Calculated properties

| Formula | Symmetry | Functional | Result |
|---|---|---|---|
| NbSnS2 | P63/mmc, No. 194 | r²SCAN | signed spin polarisation of the current (majority +, minority −) 0.0 %; ħω_p (minimum over directions) 2.23 eV; maximum directional plasma frequency ω_p,max 4.92 eV; electron mean free path–resistivity product λρ_0 25.4 10⁻¹⁶ Ω m²; ρ × λ (best axis) 19.1 10⁻¹⁶ Ω m²; ρλ along the worst axis 73.4 10⁻¹⁶ Ω m² |
| AlMo2Sc2C2N | P63/mmc, No. 194 | r²SCAN | signed spin polarisation of the current (majority +, minority −) 0.0 %; ħω_p (minimum over directions) 0.80 eV; maximum directional plasma frequency ω_p,max 1.66 eV; electron mean free path–resistivity product λρ_0 57.2 10⁻¹⁶ Ω m²; ρ × λ (best axis) 42.3 10⁻¹⁶ Ω m²; ρλ along the worst axis 194.0 10⁻¹⁶ Ω m² |
| Al7Hf | P4/mmm, No. 123 | r²SCAN+rVV10 | signed spin polarisation of the current (majority +, minority −) 0.0 %; square root of the Fermi-surface average of v_F² 7.36 10⁵ m/s; ħω_p (minimum over directions) 4.35 eV; electron mean free path–resistivity product λρ_0 12.3 10⁻¹⁶ Ω m²; ρ × λ (best axis) 10.5 10⁻¹⁶ Ω m²; ρλ along the worst axis 19.0 10⁻¹⁶ Ω m² |
| RuLa3 | Pnma, No. 62 | r²SCAN | signed spin polarisation of the current (majority +, minority −) 0.0 %; ħω_p (minimum over directions) 1.68 eV; maximum directional plasma frequency ω_p,max 1.86 eV; electron mean free path–resistivity product λρ_0 32.6 10⁻¹⁶ Ω m²; ρ × λ (best axis) 28.6 10⁻¹⁶ Ω m²; ρλ along the worst axis 35.8 10⁻¹⁶ Ω m² |
| RhYP | Pnma, No. 62 | r²SCAN | signed spin polarisation of the current (majority +, minority −) 0.0 % |
| Y4Ge2Sb | I-42d, No. 122 | r²SCAN | signed spin polarisation of the current (majority +, minority −) 88 %; ħω_p (minimum over directions) 1.43 eV; maximum directional plasma frequency ω_p,max 1.50 eV; electron mean free path–resistivity product λρ_0 49.4 10⁻¹⁶ Ω m²; ρ × λ (best axis) 44.4 10⁻¹⁶ Ω m²; ρλ along the worst axis 52.4 10⁻¹⁶ Ω m² |
| Heusler GaMnRu2 | Fm-3m, No. 225 | r²SCAN | signed spin polarisation of the current (majority +, minority −) 0.0 %; ħω_p (minimum over directions) 2.99 eV; maximum directional plasma frequency ω_p,max 2.99 eV; electron mean free path–resistivity product λρ_0 18.6 10⁻¹⁶ Ω m²; ρ × λ (best axis) 18.6 10⁻¹⁶ Ω m²; ρλ along the worst axis 18.6 10⁻¹⁶ Ω m² |
| Lu3Ru3SiAs2 | P-62m | r²SCAN | signed spin polarisation of the current (majority +, minority −) 0.0 % |
| Ni2SrP2 | I4/mmm, No. 139 | r²SCAN | signed spin polarisation of the current (majority +, minority −) 0.0 %; ħω_p (minimum over directions) 3.04 eV; maximum directional plasma frequency ω_p,max 5.59 eV; electron mean free path–resistivity product λρ_0 10.8 10⁻¹⁶ Ω m²; ρ × λ (best axis) 8.3 10⁻¹⁶ Ω m²; ρλ along the worst axis 26.7 10⁻¹⁶ Ω m² |
| CrBa3N3 | P63/m, No. 176 | GGA-PBE | signed spin polarisation of the current (majority +, minority −) 0.0 %; ω_p,max/ω_p,mid 5.5 |
| Co2NbYGe2Si2 | Pmma, No. 51 | r²SCAN | signed spin polarisation of the current (majority +, minority −) 0.0 %; ħω_p (minimum over directions) 1.96 eV; maximum directional plasma frequency ω_p,max 4.04 eV; electron mean free path–resistivity product λρ_0 19.6 10⁻¹⁶ Ω m²; ρ × λ (best axis) 14.8 10⁻¹⁶ Ω m²; ρλ along the worst axis 56.8 10⁻¹⁶ Ω m² |
| AcCuSb2 | P4/nmm | r²SCAN+rVV10 | signed spin polarisation of the current (majority +, minority −) 0.0 % |
| Mo3CuS4 | P-1, No. 2 | r²SCAN+rVV10 | signed spin polarisation of the current (majority +, minority −) 0.0 %; square root of the Fermi-surface average of v_F² 1.95 10⁵ m/s; ħω_p (minimum over directions) 1.57 eV; electron mean free path–resistivity product λρ_0 31.0 10⁻¹⁶ Ω m²; ρ × λ (best axis) 26.3 10⁻¹⁶ Ω m²; ρλ along the worst axis 41.8 10⁻¹⁶ Ω m² |
| Pt3Ba2KSb3 | P63/mcm, No. 193 | r²SCAN+rVV10 | signed spin polarisation of the current (majority +, minority −) 0.0 %; square root of the Fermi-surface average of v_F² 3.49 10⁵ m/s; ħω_p (minimum over directions) 1.02 eV; electron mean free path–resistivity product λρ_0 16.8 10⁻¹⁶ Ω m²; ρ × λ (best axis) 11.7 10⁻¹⁶ Ω m²; ρλ along the worst axis 121.4 10⁻¹⁶ Ω m² |
| NdCo4B4 | P42/n | r²SCAN+rVV10 | signed spin polarisation of the current (majority +, minority −) 0.0 %; square root of the Fermi-surface average of v_F² 1.81 10⁵ m/s; ħω_p (minimum over directions) 1.14 eV; electron mean free path–resistivity product λρ_0 31.5 10⁻¹⁶ Ω m²; ρ × λ (best axis) 15.8 10⁻¹⁶ Ω m²; ρλ along the worst axis 63.2 10⁻¹⁶ Ω m² |
| BiLuLaO2 | C2/m, No. 12 | r²SCAN+rVV10 | signed spin polarisation of the current (majority +, minority −) 0.0 %; square root of the Fermi-surface average of v_F² 10.47 10⁵ m/s; electron mean free path–resistivity product λρ_0 27.1 10⁻¹⁶ Ω m²; ρ × λ (best axis) 18.1 10⁻¹⁶ Ω m²; Drude plasma energy (maximum over directions) 5.41 eV; ω_p,max/ω_p,mid 1.0 |